First-principles data

Task: estimate the SCAN result for ScIn2Ga4AlAs8 (Pm) (remark: doubtful: it includes the strain energy of another functional's geometry).
Answer: mixing energy relative to In3Ga4AlAs8 and Sc3Ga4AlAs8 in the Pm structure 2.066 meV per atom